Q: What does transition-state theory on RPBE with r²SCAN+rVV10's prefactor give for an isolated Ta adatom on Mo(110) under 1.5% biaxial tensile strain (remark: not checked against measurements)?
A: The hop frequency per pathway in the easiest direction at 25 °C is 1500 s⁻¹, the hop frequency per pathway in the easiest direction at 100 °C is 96000 s⁻¹, the hop frequency per pathway in the easiest direction at 250 °C is 1.1e+07 s⁻¹ and the hop frequency per pathway in the easiest direction at 400 °C is 1.5e+08 s⁻¹.

Q: What does transition-state theory on PBEsol with r²SCAN+rVV10's prefactor give for a single Pb adatom on Al(100) (remark: the same calculation in r2SCAN+rVV10 missed its lab check on barriers)?
A: The hop frequency per pathway in the easiest direction at 25 °C is 3800 s⁻¹, the hop frequency per pathway in the easiest direction at 100 °C is 200000 s⁻¹, the hop frequency per pathway in the easiest direction at 250 °C is 1.9e+07 s⁻¹ and the hop frequency per pathway in the easiest direction at 400 °C is 2.3e+08 s⁻¹.

Task: estimate the transition-state theory on r²SCAN+rVV10 result for an isolated Al adatom on single-layer MoTe2 (remark: this method missed its lab check on barriers).
Answer: hop frequency per pathway in the easiest direction at 25 °C 2.5e+08 s⁻¹, hop frequency per pathway in the easiest direction at 100 °C 1.9e+09 s⁻¹, hop frequency per pathway in the easiest direction at 250 °C 1.8e+10 s⁻¹ and hop frequency per pathway in the easiest direction at 400 °C 6.6e+10 s⁻¹

Task: estimate the transition-state theory on r²SCAN+rVV10 result for a single Zn adatom on TiN(111) with 1 ML of F occupying the sites of the next N layer (remark: this method missed its lab check on barriers; a barrier under about 0.01 eV isn't resolved; an idealized termination; the prefactor is assumed, and may be tenfold off; only a scale, as the barrier is under 3 kT).
Answer: hop frequency per pathway in the easiest direction at 25 °C 5.7e+12 s⁻¹, hop frequency per pathway in the easiest direction at 100 °C 7.3e+12 s⁻¹, hop frequency per pathway in the easiest direction at 250 °C 1e+13 s⁻¹ and hop frequency per pathway in the easiest direction at 400 °C 1.4e+13 s⁻¹

Task: estimate the transition-state theory on HSE06//r²SCAN+rVV10 with r²SCAN+rVV10's prefactor result for a Pd monomer on bare AlN(10-10) (remark: the same calculation in r2SCAN+rVV10 missed its lab check on barriers).
Answer: hop frequency per pathway in the easiest direction at 25 °C 4000 s⁻¹, hop frequency per pathway in the easiest direction at 100 °C 230000 s⁻¹, hop frequency per pathway in the easiest direction at 250 °C 2.3e+07 s⁻¹ and hop frequency per pathway in the easiest direction at 400 °C 3e+08 s⁻¹

Task: estimate the transition-state theory on rev-vdW-DF2 with r²SCAN+rVV10's prefactor result for P adatom on bare WC(0001), W-terminated (remark: the same calculation in r2SCAN+rVV10 missed its lab check on barriers).
Answer: hop frequency per pathway in the easiest direction at 25 °C 5.2 s⁻¹, hop frequency per pathway in the easiest direction at 100 °C 1200 s⁻¹, hop frequency per pathway in the easiest direction at 250 °C 620000 s⁻¹ and hop frequency per pathway in the easiest direction at 400 °C 2e+07 s⁻¹

Task: estimate the transition-state theory on r²SCAN+rVV10 result for a single copper adatom on W(110) whose surface layer is a quarter Zn (remark: not checked against measurements; the added element's arrangement is assumed; the prefactor is assumed, and may be tenfold off).
Answer: hop frequency per pathway in the easiest direction at 25 °C 82000 s⁻¹, hop frequency per pathway in the easiest direction at 100 °C 4e+06 s⁻¹, hop frequency per pathway in the easiest direction at 250 °C 3.5e+08 s⁻¹ and hop frequency per pathway in the easiest direction at 400 °C 4.6e+09 s⁻¹

Q: What does transition-state theory on r²SCAN+rVV10 give for a single V adatom on bare MgO(100) (remark: this method missed its lab check on barriers; functionals disagree on its spin)?
A: The hop frequency per pathway in the easiest direction at 25 °C is 310000 s⁻¹, the hop frequency per pathway in the easiest direction at 100 °C is 6.9e+06 s⁻¹, the hop frequency per pathway in the easiest direction at 250 °C is 2.4e+08 s⁻¹ and the hop frequency per pathway in the easiest direction at 400 °C is 1.7e+09 s⁻¹.